{"formula": "vacancy-compensated Ba-doped Pca2₁ HfO2, Ba on 3.12% of cation sites and vacancies on 1.56% of O sites", "case": "0% biaxial strain relative to the polar phase's (001) plane, lowest-energy orientation for this phase, one Hf31BaO63 SQS cell", "xc": "r2SCAN+rVV10", "CN_eff(Ba)": 6.9, "mean bond distance of Ba to its bonded neighbours [angstrom]": 2.589, "CN_eff(Hf)": 6.7, "mean bond distance of Hf to its bonded neighbours [angstrom]": 2.129, "CN_eff(O)": 3.3, "mean bond distance of O to its bonded neighbours [angstrom]": 2.129}